Calculated properties

DFT (PBEsol) predicts that a neutral silicon vacancy (VSi) (site 12 of 13) in Sn3Si13 (Cm, monoclinic) (48-site supercell) (remark: doubtful: a label or description may not fit the structure that was computed) has an avg. 1NN radial relaxation around the defect (+ outward, − inward) of -0.564 Å.
DFT (r2SCAN) gives B5N4P (Imm2, orthorhombic) a theoretical largest spacing between adjacent energy levels near the Fermi level of 0.731 eV and a theoretical energy gap between occupied and unoccupied states of 0.731 eV.
DFT (r2SCAN) predicts that Bi substituting for Te (site 2 of 3) in Ba2GaTe4 (P21/m) (1 in 16) has a cell length a of 8.185 Å, a cell parameter along the b axis of 6.810 Å, a lattice parameter c of 9.903 Å, an average distance from the dopant atom to the nearest neighboring atom of 2.656 Å and a change in average atomic volume of 0.320 %.
PET-MAD-S 1.6+D3(BJ) (machine-learned potential) predicts that a neutral S vacancy (site 2 of 3) in Hf2SnS3Se3 (P3m1) (63-atom cell, from the pure elements) has a formation energy of 2.31 eV.
BEEF-vdW predicts that In4GaPSb4 (010) (Cm, monoclinic) (thickness t = 8.9 Å) (remark: doubtful: it includes the strain energy of another functional's geometry) has a surface formation energy of 0.40 J m-2.
rVV10 gives a sheet of V2CS2 (P-3m1) (1 layer) a density of states N(E) averaged over approximately EF ± 0.2 eV of 0.364 states/eV per atom.
r2SCAN+D3(BJ) gives neutral phosphorus on the sulfur site (PS) in a sheet of YZnPS (relative to the pure elements, supercell of 32 atoms) a formation energy of 3.55 eV.
r2SCAN+D3(BJ) gives Li2OsCl6 (R-3, rhombohedral) (remark: doubtful: the run may have ended in a false, metastable or unconverged electronic or spin state) a density of states N(E) averaged over approximately EF ± 0.4 eV of 0.347 states/eV per atom.
DFT (PBEsol) gives substitutional aluminum on the palladium site (AlPd) (site 2 of 2) in D022 NbPd3 (I4/mmm, tetragonal) (substitution level 1/27) a density of states N(E) averaged over approximately EF ± 0.4 eV of 0.536 states/eV per atom.
HISS gives the (100) surface of KAgF3 (Pnma) (12.3 Å film) (remark: doubtful: it includes the strain energy of another functional's geometry) a surface formation energy of 0.08 J m-2.
r2SCAN+rVV10 gives substitutional gallium on the tin site (GaSn) in K2SrSnBr6 (R3, rhombohedral) (substitution level 1/4) a M_tot per cell of 1 μ_B and a highest spin magnetic moment among all atomic sites of 0.389 μ_B.
MS0 predicts that double perovskite Ba2CaTeO6 (110) (thickness t = 8.9 Å) has a conduction band minimum below the vacuum level of 2.69 eV.